Computed values

crystal & space group & theory & result & lab value \\
\hline
orthorhombic BaY2S2Se2 & Cccm & GGA-PBEsol & V/N 30.5 A^3/atom & - \\
tetragonal Mn3Pb & P4mm & r2SCAN meta-GGA & V/N 17.9 A^3/atom & - \\
ferroelectric LiTaO3 & R3c & evGW0@r2SCAN & computed E_g 5.92 eV & band gap = 4.7 eV \\
monoclinic ordered GeSe0.25S0.75 & Pm & rVV10 & computed E_g 1.17 eV & - \\